With r2SCAN+D3(BJ), we obtain for Sn2TiS4TeSe [No. 8] a density of 4.667 g/cm³, a mean distance to the nearest neighbour of 2.546 Å, a lattice constant a of 14.23 Å, a lattice constant b of 3.613 Å, a lattice constant c of 8.967 Å and a β of the conventional cell of 106.8 °.